{"compound": "CdHg2Se3", "space_group": "F222", "method": "r²SCAN", "formation energy from the elements [eV/atom]": -0.1}
{"compound": "Ir2Pd2CoNi3Si4", "space_group": "Pmm2, no. 25", "method": "r²SCAN", "volume [Å³ per atom]": 12}
{"compound": "Ga2AsTe", "space_group": "P6_3/mmc, no. 194", "method": "MACE-MPA-0 (machine-learned potential)", "lowest zone-centre optic mode frequency (negative when imaginary) [1/cm]": 29.41}
{"compound": "Nb2Ni", "space_group": "Cmmm, no. 65", "system": "Amm2-ordered", "method": "SevenNet-l3i5 (machine-learned potential)", "remark": "doubtful: it relaxed to a cell whose proportions differ from the given one's by over 8%", "volume [Å³ per atom]": 16}
{"compound": "Mo2SnS2Se4", "space_group": "P3m1, no. 156", "method": "rVV10", "volume [Å³ per atom]": 23}
{"compound": "MnIrCoGe", "space_group": "F-43m, no. 216", "method": "GGA-PBEsol", "theoretical band gap [eV]": 0.0}
{"compound": "Ge2SeTe", "space_group": "Cm, no. 8", "system": "+1.5% biaxial strain parallel to (001)", "method": "r2SCAN0", "theoretical band gap [eV]": 1.4}
{"compound": "InAlO3", "space_group": "R3c, no. 161", "system": "-0.5% biaxial strain parallel to (0001)", "method": "SCAN+rVV10", "direction-averaged hole mass mh (harmonic mean) [m0]": 2.461, "E(ε) − E(0) [meV/atom]": 1.053, "average in-plane normal stress (+ tensile, − compressive) [GPa]": -2.602}
{"compound": "Pd5ZnSb", "space_group": "P4/mmm, no. 123", "method": "BEEF-vdW", "volume [Å³ per atom]": 17}
{"compound": "TiMoCu4Ag2", "space_group": "P-4m2, no. 115", "method": "HSE06", "formation energy from the elements [eV/atom]": 0.4}
{"compound": "TaCoSe5", "space_group": "Cmcm, no. 63", "system": "uniaxial strain ∥ [100]: +0.75%", "method": "r2SCAN+rVV10", "largest Se–ligand distance in the first coordination shell [Å]": 2.647, "average strain perpendicular to the loading direction [%]": -0.244}
{"compound": "In3Ga5As7Sb", "space_group": "Pm, no. 6", "method": "mBEEF", "remark": "doubtful", "589 nm extinction coefficient": 0.966}